Computed values

At the r2SCAN meta-GGA level, tetragonal KNa4CuO2Se (P4/mmm) shows an a of 4.615 Å and a length of lattice vector c of 8.738 Å.
According to HISS+SOC, the (001) surface of BaAgSbSe3 (P21/m) (9.0 Å film) has an ionization potential (IP) of 5.99 eV.
According to r2SCAN+rVV10+SOC, a neutral Mg vacancy in MgPd2Ag (P4/mmm) (32-atom cell, from the pure elements) has an energy of formation of 3.13 eV.
According to r2SCAN meta-GGA, Pb2STe (P-1) has an a of 4.414 Å, a length of lattice vector b of 7.600 Å and a length of lattice vector c of 7.699 Å.
According to vdW-DF3-opt2, the (001) face of orthorhombic NbCoGe (Pnma) (3.5 Å film) (remark: doubtful: it includes the strain energy of another functional's geometry) has a γ_surf of 2.49 J/m².
At the PET-OMAD-S (machine-learned potential) level, tetragonal LaPtBN (P4/nmm) (remark: without LO-TO splitting) shows a highest Γ-point phonon frequency of 1150 cm-1.
According to DFT (PBEsol), orthorhombic La4CoBi2 (Cmmm) has a bulk modulus K of 51 GPa.
At the BLYP level, a Cl-on-Se substitution (ClSe) (next to 4 Cd) in trigonal Cd3ZnS2Se2 (P3m1) (1 in 8) shows a calculated maximum gap around the Fermi energy of 0.651 eV and a calculated E_gap (HOMO-LUMO) of 0.000 eV.
According to TPSS, tetragonal Pt5SnSb (P4/mmm) has a N(E) within ~0.4 eV of E_F of 0.383 states/eV per atom.
According to rVV10, a sheet of orthorhombic InPbClI2 (Cmcm) (2 layers) has an ionization potential (IP) of 5.55 eV.
At the DFT (PBEsol) level, ScPtIn2 (I4/mmm) shows an arithmetic mean of the Voigt and Reuss shear moduli of 26.85 GPa, a Young's modulus E in the Hill approximation of 72.88 GPa, an elastic tensor component C11 of 121.9 GPa, an elastic tensor component C12 of 50.31 GPa, an elastic tensor component C13 of 77.46 GPa and an elastic tensor component C33 of 117.6 GPa.
At the DFT (PBEsol) level, cubic ErPdCu4 (F-43m) (remark: doubtful: the run may have ended in a false, metastable or unconverged electronic or spin state) shows a N(E) within ~0.4 eV of E_F of 1.352 states/eV per atom, a spin polarisation in the vicinity of the Fermi level of -67.57 % and a maximum atom-resolved spin moment of 2.587 μB.
According to SG4, the (001) face of orthorhombic Pb3S2Se (Immm) (12.7 Å film) has an ionization potential (IP) of 4.35 eV.
According to r2SCAN0, In2AlGaP2As2 (P2) has a volume per atom of 23.7 Å^3/atom.
At the optB88-vdW level, the (101) surface of V2Ir3Zn (P4/mmm) (10.7 Å film) shows a N(E) within ~0.2 eV of E_F of 0.843 states/eV per atom.
At the DFT (PBEsol) level, the (101) face of tetragonal NiAlNO (P4/nmm) (12.5 Å film) shows a WF of 4.17 eV.
According to r2SCAN+D3(BJ), Cd substituting for Li (site 2 of 2) in CsLi2YBr6 (P1) (1 in 6) (remark: doubtful: it includes the strain energy of another functional's geometry) has a substitutional energy of 3.18 eV.
At the N12 level, a neutral P-on-Al antisite defect (PAl) (site 2 of 3) in rhombohedral GaAl3PSb3 (R3m) (32-atom cell) shows a N(E) within ~0.4 eV of E_F of 0.113 states/eV per atom.
According to PBEsol+DMFT, TaMnCo2 (Fm-3m) has a maximum PM-phase persistent d-shell moment of 3.533 μB and a largest equal-time local magnetic moment of any d shell of 3.696 μB.
According to MACE-MPA-0 (machine-learned potential), the (10-10) face of hexagonal NbAu2 (P6/mmm) (8.0 Å film) has a γ_surf of 1.48 J/m².
At the optB86b-vdW level, an Au-on-Pd substitution (AuPd) (4-fold site) in tetragonal Ca2MgPd3As4 (P-4m2) (1 in 12) shows a N(E) within ~0.4 eV of E_F of 0.355 states/eV per atom.
According to r2SCAN meta-GGA, a Li-on-Co substitution (LiCo) in L12 TiCo3 (1 in 24) (remark: doubtful) has a substitutional energy of 0.96 eV.
According to r2SCAN meta-GGA, a neutral Ni-on-Pt antisite defect (NiPt) (next to 3 In, 4 La, 1 Ni and 3 Pt) in trigonal La2Pt3NiIn2 (P3m1) (32-atom cell) has an average outward relaxation of the first-neighbor shell around the defect of -0.019 Å and a max. displacement of host atoms of 0.043 Å.
According to r2SCAN meta-GGA, a Ca-on-Ag substitution (CaAg) in monoclinic FrAg2CuSe2 (C2/m) (1 in 8) has a total magnetization of the cell of 0.989 μB and a maximum atom-resolved spin moment of 0.155 μB.
At the DFT (PBEsol) level, Hf3PtCu2Zn3 (P31m) shows a N(E) within ~0.4 eV of E_F of 0.702 states/eV per atom.
At the r2SCAN meta-GGA level, an Ir-on-Co substitution (IrCo) in orthorhombic Hf5Co2Pt (Fmmm) (1 in 8) shows an a of 9.068 Å, a length of lattice vector b of 9.781 Å, a length of lattice vector c of 13.11 Å, an average distance from the dopant site to its 9 nearest neighbors of 2.733 Å and a relative change in volume per atom of 1.153 %.
According to DFT (PBEsol), an Y-on-Ba substitution (YBa) in hexagonal BaRh3Ge2 (P6/mmm) (1 in 6) has a N(E) within ~0.4 eV of E_F of 0.363 states/eV per atom.
According to HSE06 hybrid DFT, a Se-on-O substitution (SeO) in orthorhombic MgHOF (Pnma) (1 in 8) has a calculated maximum gap around the Fermi energy of 4.526 eV and a calculated E_gap (HOMO-LUMO) of 4.526 eV.
According to PET-OMat-S (machine-learned potential), hexagonal LaInAl (P-6m2) has an elastic tensor component C44 of 52.22 GPa, a Poisson's ratio (Hill) of 0.211, a polycrystalline longitudinal sound velocity of 4.197 km s⁻¹, an aggregate shear-wave velocity V_S of 2.541 km s⁻¹ and an elastic-constant Debye temperature T_D of 281.3 K.
According to HSE12s, the (010) face of monoclinic Ca5S4Se (C2/m) (8.0 Å film) has a calculated energy gap of 3.17 eV.
According to DFT (PBEsol), a boron-for-zinc substitution (site 1 of 2) in ZnMgO2 (Pmma) (1 in 8) has a substitutional energy of 2.13 eV.
According to r2SCAN meta-GGA, the (100) face of orthorhombic In2Te (Cmcm) (4.3 Å film) has a WF of 4.49 eV.